First-principles data

DFT (r2SCAN) predicts that strontium substituting for zirconium in ordered Hf0.5Zr0.5O2 [P21] (ordered alloy) has a nearest-neighbor Sr-O distance (charge state +2) of 2.38 Å, a Sr displacement from the ideal lattice site, charge state +2 of 0.55 Å, a nearest-neighbor Sr-O distance (charge state -1) of 2.32 Å and a Sr displacement from the ideal lattice site, charge state -1 of 0.13 Å.
hybrid DFT (HSE06) gives strontium substituting for gallium in GaInZnO4 [R3m] a nearest-neighbor Sr-O distance (charge state +1) of 2.27 Å and a Sr displacement from the ideal lattice site, charge state +1 of 0.37 Å.